Simulation summary

We ran our DFT code (r²SCAN, Freysoldt) on 3-fold VO beside the dopant in Al-doped polar HfO2 with Δμ(O) = −2 eV and found that its E_relax for the first trapped electron is 1.08 eV, its optical ionization energy of the first trapped electron is 2.58 eV and its E_binding is 1.17 eV.
We ran VASP (PBEsol, Makov-Payne) on a four-coordinate vacancy in ZrO2 at a relative chemical potential Δμ(O) of −4 eV and found that its E_relax for the first trapped electron is 0.976 eV, its optical ionization energy of the first trapped electron is 2.40 eV, its effective correlation energy U is 0.334 eV and its E_binding is 0.000 eV.